First-principles data

Mg_{V} in orthorhombic V2O5 [Pmmn, orthorhombic] (12.5% Mg) was studied in TASK (remark: doubtful: the cell's symmetry or starting geometry may have kept it from a lower structure), where its total spin moment per cell equals 3 Bohr magnetons and its maximum spin magnetic moment on a single atom equals 1.684 Bohr magnetons.
Cd_{La} in hexagonal La2O3 [P-3m1, trigonal] (1 in 18) was studied in LDA, where its total spin moment per cell equals 0.999 Bohr magnetons and its maximum spin magnetic moment on a single atom equals 0.150 Bohr magnetons.
Within GGA-PBEsol, a neutral Sn vacancy (site 1 of 2) in Cd3ZnSn2O8 [Pm] (28-atom cell) is found to have a total spin moment per cell of 4 Bohr magnetons and a maximum spin magnetic moment on a single atom of 0.680 Bohr magnetons.
Within r²SCAN, Sb substituting for Co in hcp Co [P63/mmc] (1 in 36) (remark: doubtful) is found to have a total spin moment per cell of 60.3 Bohr magnetons.
Within EV93, Ga_{Ge} in Zn2GeO4 [I4_1/amd, tetragonal] (1 in 4) is found to have a total spin moment per cell of 0.978 Bohr magnetons and a maximum spin magnetic moment on a single atom of 0.098 Bohr magnetons.
Within PBEsol+SOC, Sc_{i}^{0} in CsScS2 [R-3m, rhombohedral] (28-atom cell) (remark: doubtful: the moment doesn't fit the electron count, so bands are partly filled on this k-mesh) is found to have a total spin moment per cell of 1.47 Bohr magnetons, a maximum spin magnetic moment on a single atom of 0.410 Bohr magnetons and a largest absolute orbital contribution to an atom's magnetic moment of 0.006 Bohr magnetons.
N substituting for O (next to 2 Ca and 2 Sn) in Ca3Sn2O7 [Cmc21] (1 in 14) was studied in optB88-vdW, where its total spin moment per cell equals 1 Bohr magnetons and its maximum spin magnetic moment on a single atom equals 0.832 Bohr magnetons.
Si_{Ga} (site 2 of 3) in Ga3Al3B2P8 [R3m, rhombohedral] (16.7% Si) was studied in r²SCAN (remark: doubtful), where its total spin moment per cell equals 0.222 Bohr magnetons and its maximum spin magnetic moment on a single atom equals 0.026 Bohr magnetons.
V_{O}^{0} (site 3 of 4) in Rb4CuSi2O7 [P-1, triclinic] (28-atom cell) was studied in GGA-PBEsol, where its total spin moment per cell equals 2 Bohr magnetons and its maximum spin magnetic moment on a single atom equals 0.549 Bohr magnetons.
Cd_{Mn} (next to 4 Nb and 4 Ti) in Ti3NbMn4 [Pmmm, orthorhombic] (12.5% Cd) was studied in TM (remark: doubtful), where its total spin moment per cell equals 1.79 Bohr magnetons.
Within GGA-PBEsol, a neutral Bi vacancy in NaMnBi [P4/nmm] (24-atom cell) (remark: doubtful: the moment doesn't fit the electron count, so bands are partly filled on this k-mesh) is found to have a total spin moment per cell of 0.556 Bohr magnetons and a maximum spin magnetic moment on a single atom of 3.866 Bohr magnetons.
Ca_{Lu} in fergusonite LuNbO4 (1 in 4) was studied in LDA (remark: doubtful), where its total spin moment per cell equals 0.016 Bohr magnetons and its maximum spin magnetic moment on a single atom equals 0.001 Bohr magnetons.